First-principles data

We ran PBE0-D3(BJ)//ωB97X-D3(BJ) on the gas-phase dissociative electron attachment e⁻ + Mo(O)Et → MoEt + O⁻ (remark: not checked against measurements) and found that its thermochemical threshold at 0 K is 4.49 eV.
We ran PBE0-D3(BJ)//ωB97X-D3(BJ) on F⁻ formation from gaseous SiF3(NH2) by electron-induced ion-pair dissociation, leaving SiF2(NH2)⁺ (remark: not checked against measurements) and found that its thermochemical threshold at 0 K is 11.18 eV.
When the gas-phase DI process e⁻ + Ru(CO)4(NH3) → 2e⁻ + Ru(CO)3(NH3)⁺ + CO is calculated with ωB97M-V//ωB97X-D3(BJ) (remark: not checked against measurements; far from the other functionals), the thermochemical threshold at 0 K is 7.58 eV.
When the gas-phase dissociative ionization e⁻ + CH2FI → CHFI + H⁺ + 2 e⁻ is calculated with CCSD(T)//ωB97X-D3(BJ), the thermochemical threshold at 0 K is 17.80 eV.
When the gas-phase dissociative electron attachment e⁻ + InClI → InI + Cl⁻ is calculated with B2GP-PLYP-D3(BJ)//ωB97X-D3(BJ) (remark: not checked against measurements), the thermochemical threshold at 0 K is -1.59 eV.
We ran B2GP-PLYP-D3(BJ)//ωB97X-D3(BJ) on the gas-phase dissociative electron attachment e⁻ + RhMe(CO) → Rh(CO)⁻ + CH3 (remark: not checked against measurements) and found that its thermochemical threshold at 0 K is 0.76 eV.
When the gas-phase electron-impact dissociative ionization As(CF3)3 + e⁻ → As(CF3)2⁺ (rearranged) + CF3 + 2e⁻ is calculated with ωB97M-V//ωB97X-D3(BJ) (remark: not checked against measurements), the thermochemical threshold at 0 K is 11.61 eV.
We ran r2SCAN-D4//ωB97X-D3(BJ) on electron-impact dissociative attachment of AlF(NH2) gas forming Al(NH2) and F⁻ (remark: not checked against measurements) and found that its thermochemical threshold at 0 K is 1.89 eV.
We ran r2SCAN-D4//ωB97X-D3(BJ) on e + FNO → O + NF+ + 2e (dissociative ionization, gas phase) (remark: not checked against measurements) and found that its thermochemical threshold at 0 K is 18.20 eV.
When the gas-phase dissociative electron attachment e⁻ + ZnCl(NEtMe) → Zn(NEtMe)⁻ + Cl is calculated with PBE0-D3(BJ)//ωB97X-D3(BJ) (remark: not checked against measurements), the thermochemical threshold at 0 K is 3.27 eV.
We ran CCSD(T)//ωB97X-D3(BJ) on the gas-phase dissociative electron attachment e⁻ + Se(NH2)(OiPr) → Se(NH2)⁻ + OiPr (remark: not checked against measurements) and found that its thermochemical threshold at 0 K is 1.00 eV.
When the gas-phase dissociative ionization e⁻ + InMe3(PMe3) → InMe3 + PMe3⁺ + 2 e⁻ is calculated with B2GP-PLYP-D3(BJ)//ωB97X-D3(BJ) (remark: not checked against measurements), the thermochemical threshold at 0 K is 8.49 eV.
When O⁻ formation from gaseous MnO3 by electron-induced ion-pair dissociation, leaving MnO2⁺ is calculated with B2GP-PLYP-D3(BJ)//ωB97X-D3(BJ) (remark: not checked against measurements; the double hybrid and the other functionals disagree; a ground state's spin is unsure; spin-contaminated; an electronic state is unsure), the thermochemical threshold at 0 K is 16.76 eV.
When the CHF2CF + H⁺ + 2e⁻ channel in the electron ionization of gas-phase CHF2CHF (parent molecule: 1,2,2-trifluoroethyl radical) is calculated with PBE0-D3(BJ)//ωB97X-D3(BJ) (remark: not checked against measurements), the thermochemical threshold at 0 K is 17.90 eV.
When the CHFCN + H⁺ + 2e⁻ channel in the electron ionization of gas-phase CH2FCN (parent molecule: fluoroacetonitrile) is calculated with B2GP-PLYP-D3(BJ)//ωB97X-D3(BJ) (remark: this method's mean absolute error is over its lab check's limit), the thermochemical threshold at 0 K is 17.45 eV.
We ran r2SCAN-D4//ωB97X-D3(BJ) on the gas-phase dissociative ionization e⁻ + SiH2MeCl → SiH2Cl + CH3⁺ + 2 e⁻ (remark: not checked against measurements) and found that its thermochemical threshold at 0 K is 13.72 eV.
We ran CCSD(T)//ωB97X-D3(BJ) on the gas-phase DI process e⁻ + Zr(OH)2 → 2e⁻ + Zr(OH)⁺ + OH (remark: not checked against measurements; a ground state's spin is unsure) and found that its thermochemical threshold at 0 K is 11.67 eV.
When the polar dissociation of an isolated PO(OH) molecule to PO⁺ and OH⁻ by electron impact is calculated with PBE0-D3(BJ)//ωB97X-D3(BJ) (remark: not checked against measurements), the thermochemical threshold at 0 K is 11.68 eV.
When H⁻ formation from gaseous ReH4 by electron-induced ion-pair dissociation, leaving ReH3⁺ is calculated with CCSD(T)//ωB97X-D3(BJ) (remark: not checked against measurements), the thermochemical threshold at 0 K is 9.73 eV.
We ran r2SCAN-D4//ωB97X-D3(BJ) on the gas-phase dissociative electron attachment e⁻ + SnMe3(acac) → SnMe3 + acac⁻ (acac: acetylacetonato) (remark: not checked against measurements) and found that its thermochemical threshold at 0 K is 0.45 eV.
When electron-impact dissociative attachment of CClBr2I gas forming CClBrI and Br⁻ is calculated with PBE0-D3(BJ)//ωB97X-D3(BJ) (remark: not checked against measurements), the thermochemical threshold at 0 K is -1.13 eV.
We ran PBE0-D3(BJ)//ωB97X-D3(BJ) on the gas-phase ion-pair formation e⁻ + IrO2F → IrOF⁺ + O⁻ + e⁻ (remark: not checked against measurements) and found that its thermochemical threshold at 0 K is 13.46 eV.
When the gas-phase dissociative electron attachment e⁻ + VCl3(NMe2) → VCl2(NMe2)⁻ + Cl is calculated with r2SCAN-D4//ωB97X-D3(BJ) (remark: not checked against measurements), the thermochemical threshold at 0 K is 2.18 eV.
When the gas-phase dissociative electron attachment e⁻ + SnH2(PMe3) → SnH(PMe3) + H⁻ is calculated with PBE0-D3(BJ)//ωB97X-D3(BJ) (remark: not checked against measurements), the thermochemical threshold at 0 K is 2.00 eV.